DFT results

berndtite (SnS₂) [P-3m1], (0001)-plane biaxial strain: -2.4%, cell clamped out of plane
functional: PBE+D3(BJ)
εs: 14.8
experiment: unstrained SnS2 (P-3m1): static permittivity 6.2 (along c, infrared reflectivity)

CdI2-type HfS₂
functional: PBE+D3(BJ)
εs: 30.2
experiment: static permittivity 20.5 (CdI2 type, in the basal plane, 298 K, from oscillator fit to reflectance, infrared reflectance)

CsCl-type CsBr, (110)-plane biaxial strain: +2.4%
functional: DFT-PBEsol
εs: 8.8
experiment: unstrained CsBr (Pm-3m): static permittivity 6.51 (298 K, at 2 MHz)

MgZnO2 [P3m1], +2% biaxial strain in the (0001) plane
functional: DFT-PBE
εs: 8.3

Tl₃Br₂I [P-6m2], uniaxial [0001] strain of +1%, laterally clamped
functional: DFT-PBEsol
εs: 19.1

Al₃BN₄ [P-43m]
functional: DFT (LDA)
εs: 9.6

Sr₂ZrTiO₆ [I4/m]
functional: DFT (r2SCAN)
εs: 73.5

ThGeO₄ [I4₁/a], (001)-plane biaxial strain: +0.75%
functional: DFT (r2SCAN)
εs: 19.0

tetragonal perovskite SrSnO₃
functional: DFT-PBEsol
εs: 19.9
experiment: SrSnO3 (perovskite, Pnma): static permittivity 18 (ceramic, 293 K, at 1 MHz)

CuAu-ordered InGaP2 [P-4m2]
functional: DFT-PBE
remark: doubtful
εs: 14.6

tetragonal perovskite PbTiO₃, -1.5% [110] uniaxial strain
functional: DFT-PBE
εs: 31.1
experiment: unstrained PbTiO3 (tetragonal perovskite, P4mm): static permittivity 200 (298 K)

Ba2LuNbO6 [Fm-3m]
functional: DFT-PBE
εs: 62.8